Calculated properties

linear response in r2SCAN run on tungsten cobalt boride (W₃CoB₃) (Cmcm) finished: electron-phonon coupling constant λ = 0.36
linear response in r2SCAN run on intermetallic Li₃Cd₂In₃ (Immm) finished: electron-phonon coupling constant λ = 0.49
linear response in r2SCAN run on intermetallic LaAg₁₀Al₂ (Fmmm) finished: electron-phonon coupling constant λ = 0.36
linear response in r2SCAN run on Sc₂AsSe (P6₃/mmc) finished: electron-phonon coupling constant λ = 0.28
linear response in r2SCAN run on Sc3O2N (Immm) finished: electron-phonon coupling constant λ = 0.424
linear response in r2SCAN run on lanthanum platinum germanide (La₂PtGe) (Amm2) finished: electron-phonon coupling constant λ = 0.31
linear response in r2SCAN run on neodymium erbium telluride (Nd₂Er₃Te₆) (C2/m) finished: electron-phonon coupling constant λ = 0.41
linear response in r2SCAN run on niobium copper silicide (Nb₂CuSi₂) (Immm) finished: electron-phonon coupling constant λ = 0.37